Computed values

[r2SCAN+rVV10] hexagonal Ni2La2Te (space group #187): ρ = 6.97 g/cc, formation energy ΔEcp relative to the most competing phases = 55 meV/atom, cohesive energy = 5.00 eV/atom, DOS at the Fermi level = 0.96 per eV per atom
[r2SCAN+rVV10] orthorhombic La2SiAs (space group #63): ρ = 5.63 g/cc, formation energy ΔEcp relative to the most competing phases = 37 meV/atom, cohesive energy = 5.38 eV/atom, DOS at the Fermi level = 0.45 per eV per atom
[r2SCAN+rVV10] tetragonal Ag3RhMg4 (space group #123): formation energy from the elements = -0.28 eV/atom
[DFT (r2SCAN)] ilmenite SnMgO3: atomic volume = 11.3 Å³ per atom
[r2SCAN+U] rhombohedral MoV3O6 (space group #148): G = 71 GPa, modulus of elasticity = 190 GPa
[DFT (r2SCAN)] orthorhombic In5RhMg2(001) surface (space group #63): E_surf = 0.46 J m-2
[r2SCAN+rVV10] chalcopyrite GaAgSe2, no spin: ρ = 5.69 g/cc, cohesive energy = 3.42 eV/atom [lab value: GaAgSe2 (I-42d): cohesive energy 3.651 eV per atom (mass spectrometry); GaAgSe2 (chalcopyrite, I-42d): density 5.7 g/cm³ (298 K)]
[DFT (r2SCAN)] orthorhombic GaAg5Pd6 (space group #71): G = 29 GPa, modulus of elasticity = 82 GPa
[DFT (r2SCAN)] triclinic CaGe2O5 (space group #2), neutral missing calcium atom (v_Ca): change in net magnetic moment per vacancy = 2 μ_B
[DFT (r2SCAN)] triclinic Nb2Sr6O11(001) surface (space group #1): E_surf = 1.00 J m-2
[r2SCAN+rVV10] monoclinic SnC6P2H18Cl4 (space group #14): computed band gap Eg = 3.77 eV
[DFT (r2SCAN)] tetragonal In3Au(110) surface (space group #86): E_surf = 0.40 J m-2
[DD-RSH-CAM, as a correction to r2SCAN+rVV10] rhombohedral AlZnSbTe(11-20) surface (space group #160): IP (DD-RSH-CAM) = 5.36 eV, electron affinity (EA) from the DD-RSH-CAM hybrid functional = 3.06 eV
[r2SCAN+rVV10] tetragonal K2TeBr2Cl4 (space group #87): atomic volume = 29.6 Å³ per atom
[DFT (r2SCAN)] tetragonal GaPt5Ti (space group #123): atomic volume = 15.7 Å³ per atom
[DFT (r2SCAN)] Na2CdSiO4 (space group Pc), neutral O vacancy, O-rich: ΔEf = 4.81 eV
[DFT (r2SCAN)] tetragonal CuErAs2(102) surface (space group #129): adsorption energy E_ads of H at the r2SCAN level = -0.33 eV, adsorption energy E_ads of Cl at the r2SCAN level = -2.49 eV, E_ads(H) − E_ads(Cl) (r2SCAN) = 2.16 eV
[DFT (r2SCAN)] Nb2C (space group Pnma), (212) surface: E_surf = 3.06 J m-2
[DFT (r2SCAN)] triclinic TiZr8Y7N16 (space group #2): G = 155 GPa, modulus of elasticity = 374 GPa
[DFT (r2SCAN)] rhombohedral In2Cd2O5(01-12) surface (space group #160) (remark: may be polar): E_surf = 0.98 J m-2
[r2SCAN+U] triclinic Cs3CaCu4S8O32 (space group #1): average sound velocity vm = 2.26 km s⁻¹, fastest elastic wave speed in any crystal direction = 5.26 km s⁻¹, lowest elastic wave velocity along any direction = 1.12 km s⁻¹, Zac (polycrystalline) = 13.6 MRayl, amorphous limit of the lattice thermal conductivity at 300 K from the Cahill model = 0.71 W/(m K)
[DFT (r2SCAN)] rhombohedral CaSiB2O6(10-14) surface (space group #148): ionisation energy = 6.97 eV
[r2SCAN+rVV10] triclinic Ga3MoN20O56(121) surface (space group #1) (remark: perhaps lowered by a distortion): E_surf = 0.21 J m-2
[hybrid DFT (HSE06)] rhombohedral In7Te10 (space group #155): computed band gap Eg = 1.72 eV